{"compound": "NaLiNb2O6", "space_group": "R3", "system": "+1.5% biaxial strain in the (11-20) plane", "method": "GGA-PBEsol", "V/N [A^3/atom]": 11.6}
{"compound": "Cu7Al2Ga2", "space_group": "P-6m2", "system": "+2% uniaxial strain along [1-100]", "method": "GGA-PBE", "DOS within ~0.4 eV of E_F [states/eV per atom]": 0.227, "E(ε) − E(0) [meV/atom]": 2.561, "axial stress under uniaxial loading (tensile positive) [GPa]": 2.774}
{"compound": "TiMo3S8", "space_group": "P-6m2", "method": "r²SCAN+rVV10", "V/N [A^3/atom]": 18.3}
{"compound": "Cd2As2O5", "space_group": "P-3m1", "method": "PBE+D3(BJ)", "ρ_calc [g/cc]": 6.376, "mean nearest-neighbor separation [angstrom]": 2.225, "lattice constant a [angstrom]": 3.273, "lattice constant c [angstrom]": 12.77, "mean bond length between the As site and its 6 nearest neighbours [angstrom]": 2.237}
{"compound": "Cu3PAs", "space_group": "P-6m2", "method": "PET-OMAD-S (machine-learned potential)", "lowest q = 0 optical phonon frequency ν_opt (minus sign if imaginary) [cm⁻¹]": -119.3}
{"compound": "ordered ScAl0.5Ga1.5Sb3", "space_group": "Cm", "system": "P = 1.5 GPa", "method": "r²SCAN", "calculated energy gap [eV]": 0.00}
{"compound": "TiCo3O6", "space_group": "R3", "method": "GGA-PBE", "remark": "doubtful: the gap is so narrow that the bands may be inverted", "electron band mass [m_e]": 3.11}
{"compound": "ZrSi", "space_group": "Cmcm", "measured": "ZrSi (FeB type, Pnma): formation enthalpy -37 kcal/mol, or -0.802 eV/atom (298 K)", "method": "GGA-PBEsol", "E_form [eV/atom]": -0.53}
{"compound": "ordered ZnS0.5Se0.5", "space_group": "P3m1", "system": "under biaxial strain of +1% in the (0001) plane", "method": "GGA-PBEsol", "lattice constant a [angstrom]": 3.924, "lattice constant c [angstrom]": 18.97, "ρ_calc [g/cc]": 4.761, "mean nearest-neighbor separation [angstrom]": 2.365, "smallest first-neighbour distance of zinc [angstrom]": 2.320, "maximum first-shell bond length around zinc [angstrom]": 2.452}
{"compound": "β-quartz SiO2", "system": "under biaxial strain of -1.5% in the (11-20) plane", "method": "GGA-PBE", "⟨σ_∥⟩ (tension positive) [GPa]": -3.003}
{"compound": "Zr2CuAuIn", "space_group": "Cmmm", "method": "GGA-PBEsol", "DOS within ~0.2 eV of E_F [states/eV per atom]": 0.643}
{"compound": "ordered In0.75Ga0.25Sb", "space_group": "Cm", "method": "GGA-PBEsol", "V/N [A^3/atom]": 33.1}
{"compound": "CaCdGeP2", "space_group": "P63mc", "method": "GGA-PBE", "E_form [eV/atom]": -0.47}
{"compound": "FeIrP", "space_group": "Amm2", "system": "under biaxial strain of -2% in the (001) plane", "method": "GGA-PBE", "maximum first-shell bond length around iridium [angstrom]": 3.134, "relative change in the (001) interplanar spacing [%]": 2.695}
{"compound": "HfTaMoSi6", "space_group": "P2", "system": "under biaxial strain of +3.6% in the (100) plane", "method": "AM05", "DOS within ~0.2 eV of E_F [states/eV per atom]": 0.325}
{"compound": "Ba2HfZrO6", "space_group": "P4/mmm", "system": "+4.5% uniaxial strain along [100], other dimensions held", "method": "HSE06@PBE", "calculated energy gap [eV]": 4.83}
{"compound": "ZrMoO5", "space_group": "Pm", "method": "GGA-PBE", "remark": "doubtful: the k-points may have missed a band edge, or a crossing of bands", "electron band mass [m_e]": 0.81}
{"compound": "YAlO3", "space_group": "R32", "measured": "YAlO3 (perovskite, Pnma): formation enthalpy -1813.4 kJ/mol (298 K)", "method": "MACE-MPA-0 (machine-learned potential)", "E_form [eV/atom]": -3.24}
{"compound": "RePtSb", "space_group": "F-43m", "method": "LDA", "remark": "doubtful; without LO-TO splitting", "highest-frequency Γ mode without LO–TO splitting [cm⁻¹]": 167}
{"compound": "In3As2Sb", "space_group": "I-4m2", "method": "LDA", "V/N [A^3/atom]": 29.5}
{"compound": "ordered W0.5Mo0.5N", "space_group": "Pmc21", "system": "under biaxial strain of -3% in the (100) plane", "method": "GGA-PBEsol", "V/N [A^3/atom]": 9.5}
{"compound": "SnGe", "space_group": "P63mc", "method": "GGA-PBE", "V/N [A^3/atom]": 30.0}
{"compound": "10H-SiC", "space_group": "P3m1", "system": "+2.4% [1-100] uniaxial strain", "measured": "unstrained SiC (3C, F-43m): smallest direct gap 6.0 eV (298 K)", "method": "r²SCAN", "calculated min. direct gap [eV]": 3.458}
{"compound": "CaCdZnS3", "space_group": "P3m1", "method": "LDA", "remark": "doubtful: it includes the strain energy of another functional's geometry", "E_form [eV/atom]": -1.09}